At the HSE06 level, neutral gallium on the lanthanum site in La₂AuGa₇ (P-4m2) (relative to the pure elements, supercell of 30 atoms) (remark: doubtful: it includes the strain energy of another functional's geometry) shows a formation energy E_f of 3.72 eV.
According to PET-OMAD-S+D3(BJ) (machine-learned potential), neutral gallium on the indium site (site 3 of 3) in In₃Ga₅As₈ (Pm) (relative to the pure elements, supercell of 32 atoms) has a formation energy E_f of -0.24 eV.
At the PBEsol level, a 2D sheet of Mo₅Se₈Te₂ shows a lattice constant a of 3.312 Å, a b of 28.61 Å and a separation of the outermost nuclei along the surface normal of 3.843 Å.
At the r²SCAN level, a neutral iron vacancy in Fe₂Pt₄Ni₃ (C2/m) (relative to the pure elements, supercell of 36 atoms) shows a formation energy E_f of 1.87 eV.
According to MACE-MPA-0 (machine-learned potential), neutral barium on the zirconium site in Ba₃Zr₂TaO₉ (P-3m1) (relative to the pure elements, supercell of 30 atoms) has a formation energy E_f of 2.93 eV.
According to PBEsol, In4GaPAs4 (Cm) has a volume of 26.4 Å³/atom.
According to r²SCAN, Ti₂NbPd (110) (P4/mmm) (4.5 Å thick) has a surface formation energy of 2.05 J m⁻².
At the Stillinger-Weber (force field) level, Cd₂Zn₄STe₄Se (Cm) shows a G_VRH of 26.37 GPa, a Hill-averaged Young's modulus of 68.97 GPa, a Γ-point frequency of the computational cell's topmost phonon branch of 397.8 cm^-1, an E_mix (ref. Cd₂Zn₄STe₅ and Cd₂Zn₄SSe₅, both Cm) of 16.57 meV/atom, a Voigt-Reuss-Hill Poisson ratio ν_VRH of 0.308 and a polycrystalline longitudinal sound velocity of 4.138 km/s.
According to PBEsol, Zn₄S₃Te (11-20) (R3m) (9.8 Å thick) has a calculated Eg of 1.64 eV.
According to HSE06, La₄AgIn (110) (P4/mmm) (8.3 Å thick) has an electronic DOS in a window of about ±0.2 eV centered on the Fermi energy of 1.013 states/eV per atom.
At the r2SCAN+D3(BJ) level, a neutral interstitial hydrogen atom in SrTcO₃ (Imma) (relative to the pure elements, supercell of 30 atoms) shows a formation energy E_f of 1.19 eV.
At the MACE-MPA-0 (machine-learned potential) level, Co5Cu (P-6m2) shows an E_f of 0.04 eV/atom.
According to HISS, Cu₈Sn (001) (I4/mmm) (7.4 Å thick) (remark: doubtful: it includes the strain energy of another functional's geometry) has a surface formation energy of 1.21 J m⁻².
According to PBEsol, Te substituting for I in Cs2TaI6 (Fm-3m) (1 in 24) has an electronic DOS in a window of about ±0.4 eV centered on the Fermi energy of 0.625 states/eV per atom.
According to r²SCAN, Pd₅AuIn₂ (I4/mmm) (remark: doubtful) has an electronic DOS in a window of about ±0.4 eV centered on the Fermi energy of 0.461 states/eV per atom.
According to HSE06, a neutral mercury vacancy (site 1 of 3) in CdHg₃ZnSe₅ (Imm2) (30-atom simulation cell) (remark: doubtful: the run may have ended in a false, metastable or unconverged electronic or spin state) has a calculated maximum gap around the Fermi energy of 0.718 eV and a calculated HOMO-LUMO gap of 0.000 eV.
According to PBEsol, a neutral Mg interstitial in SrMgPd5P2 (P4/mmm) (36-atom cell) has an electronic DOS in a window of about ±0.4 eV centered on the Fermi energy of 0.298 states/eV per atom.
At the r²SCAN level, PtNi₃Si₄ (010) (P2₁/m) (8.5 Å thick) shows a surface formation energy of 1.83 J m⁻².
At the LDA level, MgZn₃O₄ (010) (P2₁/m) (7.5 Å thick) (remark: doubtful: it includes the strain energy of another functional's geometry) shows a surface formation energy of 1.99 J m⁻².
According to PBEsol, InGa₅Al₂As₈ (C2) has an effective mass of electrons of 0.04 m0.
According to rVV10, a 2D sheet of Sn₂Mo₂S₅Se₃ (Cm) (2-layer) (remark: doubtful) has a valence band maximum below the vacuum level of 5.35 eV.
At the PBEsol level, a sulfur dopant on an oxygen site in HfZr₃O (R-3m) (1 out of 7) shows a substitutional energy of 2.91 eV.
At the PBEsol level, HfVO₄ (Pmmm) shows a volume of 11.2 Å³/atom.
According to SCAN, AuCuIn4 (P4/mmm) has an electronic DOS in a window of about ±0.4 eV centered on the Fermi energy of 0.336 states/eV per atom.